{"compound": "V2WO8", "space_group": "Cm", "system": "O vacancy, site 2a at 0.0 0 0.62", "method": "r²SCAN with HSE06 band edges", "remark": "further charges may be stable", "zero phonon line (hole capture at charge +1) [eV]": 2.40, "relaxation energy (hole capture at charge +1) [eV]": 0.70, "mean phonon energy (hole capture at charge +1) [meV]": 91, "lower bound on the Huang Rhys factor (hole capture at charge +1)": 7.7, "classical barrier to nonradiative capture (hole capture at charge +1) [eV]": 1.04, "emission peak if radiative (hole capture at charge +1) [eV]": 1.70}
{"compound": "Li2HPO3·H2O", "space_group": "P21/c", "system": "Li vacancy, site 4e at 0.31 0.16 0.44", "method": "r²SCAN+rVV10 with HSE06 band edges", "remark": "further charges may be stable", "zero phonon line (electron capture at charge 0) [eV]": 5.61, "relaxation energy (electron capture at charge 0) [eV]": 1.33, "mean phonon energy (electron capture at charge 0) [meV]": 90, "lower bound on the Huang Rhys factor (electron capture at charge 0)": 14.7, "classical barrier to nonradiative capture (electron capture at charge 0) [eV]": 3.45, "emission peak if radiative (electron capture at charge 0) [eV]": 4.28}
{"compound": "CuPt-ordered InAs0.5P0.5", "system": "Vac_P", "method": "r²SCAN+rVV10 with HSE06 band edges", "zero phonon line (hole capture at charge 0) [eV]": 0.54, "relaxation energy (hole capture at charge 0) [eV]": 0.35, "mean phonon energy (hole capture at charge 0) [meV]": 13, "lower bound on the Huang Rhys factor (hole capture at charge 0)": 27.2, "classical barrier to nonradiative capture (hole capture at charge 0) [eV]": 0.03}
{"compound": "ordered MgBr0.5Cl1.5", "space_group": "R-3m", "system": "O_Cl", "method": "r²SCAN+rVV10 with HSE06 band edges", "zero phonon line (electron capture at charge 0) [eV]": 4.51, "relaxation energy (electron capture at charge 0) [eV]": 1.25, "mean phonon energy (electron capture at charge 0) [meV]": 38, "lower bound on the Huang Rhys factor (electron capture at charge 0)": 32.9, "classical barrier to nonradiative capture (electron capture at charge 0) [eV]": 2.14, "emission peak if radiative (electron capture at charge 0) [eV]": 3.26}